Calculated properties

Compound; Space group; System; Theory; ε(0)
ZrSi₂N₄; I4̄2d; -; DFT (PBE); 21.6
NbCs₃O₈; I4̄2m; lattice parameters set to Rb₃NbO₈ values; DFT (PBEsol); 7.4